Crystal & Space group & Method & Remark & Formation energy referenced to the I4/mmm phases of Ti$_{2}$CoCu$_{2}$ and Al$_{2}$CoCu$_{2}$ [meV atom⁻¹] \\
\hline
TiAl$_{3}$Co$_{2}$Cu$_{4}$ & Amm2 & TM & doubtful: it includes the strain energy of another functional's geometry & -44.69 \\